## cubic GaAgPdHf in F-43m
DFT (r2SCAN) results
formation energy: -0.4 eV per atom

## YSc3Ga2N6 in P2/m
vdW-DF3-opt2 results
formation energy: -1.4 eV per atom

## tetragonal PtZr2H2 in I4/mmm
revTPSS results
remark: doubtful: it includes the strain energy of another functional's geometry
formation energy: -0.7 eV per atom

## tetragonal BiTaTi2 in P4/mmm
DFT (r2SCAN) results
formation energy: -0.1 eV per atom

## orthorhombic GaZn2AgSr in Imm2
DFT-PBEsol results
formation energy: -0.3 eV per atom

## monoclinic SnMgSiO5 in Cc
DFT-PBEsol results
formation energy: -2.4 eV per atom

## hexagonal VScB4 in P6/mmm
hybrid DFT (HSE06) results
remark: doubtful: it includes the strain energy of another functional's geometry
formation energy: -0.9 eV per atom

## tetragonal CuKO in I4/mmm
DFT (r2SCAN) results
formation energy: -1.1 eV per atom

## orthorhombic NiMg2N2 in Fmmm
DFT (r2SCAN) results
formation energy: -0.5 eV per atom

## trigonal BeCaSbH in P3m1
RPA@r²SCAN results
formation energy: -0.7 eV per atom

## cubic Hf3TaC4 in Pm-3m
DFT (LDA) results
remark: doubtful: it includes the strain energy of another functional's geometry
formation energy: -1.0 eV per atom

## rhombohedral MgRbK3As2 in R3m
DFT (r2SCAN) results
formation energy: -0.5 eV per atom

## trigonal ScInRb2S4 in P-3m1
LAK results
formation energy: -1.6 eV per atom

## cubic V3MgN in Pm-3m
DFT-PBEsol results
formation energy: -0.4 eV per atom

## VCrC in P3m1
MACE-MPA-0 (machine-learned potential) results
formation energy: -0.3 eV per atom

## Cs3Au2Br in Immm
LAK results
remark: doubtful: it includes the strain energy of another functional's geometry
formation energy: -1.2 eV per atom

## trigonal Ca2Ba2O2SeTe in P3m1
SevenNet-0 (machine-learned potential) results
formation energy: -2.2 eV per atom

## CaIrO3-type MgGeO3
MACE-MPA-0+D3(BJ) (machine-learned potential) results
formation energy: -2.3 eV per atom
experiment: MgGeO3 (phase not stated): formation enthalpy -1208.3 kJ/mol, or -2.5046 eV/atom (298 K)

## HgCd3Se4 in P-43m
PET-OMat-S (machine-learned potential) results
formation energy: -0.5 eV per atom

## orthorhombic ordered RhSn1.5Ge0.5 in Fmm2
DFT (r2SCAN) results
formation energy: -0.3 eV per atom

## orthorhombic GaAu3Ca2 in Pmm2
DFT (r2SCAN) results
formation energy: -0.8 eV per atom

## monoclinic Sn2ZrS6 in C2/m
BEEF-vdW results
formation energy: -0.8 eV per atom

## CaPdN in P42/mmc
SevenNet-l3i5 (machine-learned potential) results
formation energy: -0.6 eV per atom

## hexagonal InAu5 in P-62m
PET-MAD-S 1.6 (machine-learned potential) results
formation energy: -0.1 eV per atom

## orthorhombic ordered Mg3In0.5Al0.5 in Amm2
PET-OMAD-S (machine-learned potential) results
formation energy: 0.0 eV per atom

## B7AlN4P4 in P3m1
DFT-PBEsol results
formation energy: -0.5 eV per atom

## rhombohedral Li2RbSb in R-3m
PBEsol+D3(BJ) results
formation energy: -0.6 eV per atom

## trigonal HfCu2As2 in P-3m1
hybrid DFT (HSE06) results
formation energy: -0.6 eV per atom

## trigonal In6N2P3As in P3m1
PET-MAD-S 1.6 (machine-learned potential) results
formation energy: -0.1 eV per atom

## cubic CdPtY2 in Fm-3m
mBEEF results
formation energy: -0.8 eV per atom

## monoclinic PtPdBa2H8 in C2/m
DFT-PBEsol results
formation energy: -0.5 eV per atom

## trigonal Ag3FrS2 in P-3m1
r²SCAN+SOC results
formation energy: -0.5 eV per atom